rev-vdW-DF2 run on Cp adsorbed on Si-terminated TaSi2(10-12) precovered with 15.7 Si per nm², slab area 1.53 × 10⁻¹⁴ cm² per cell (remark: the layer has a lower arrangement that the search missed; the layer is metastable) finished: d(C_ads–Si_surf), shortest = 1.95 Å, largest C-C bond length inside the adsorbate = 1.58 Å